When orthorhombic F1 H2 K3 (Immm) (at 1.5 GPa) is calculated with r²SCAN+D3(BJ), the low-frequency dielectric constant is 6.

We ran DFT-r2SCAN on orthorhombic Ca2 S1 Se2 Zn1 (Cmc2₁) and found that its low-frequency dielectric constant is 9.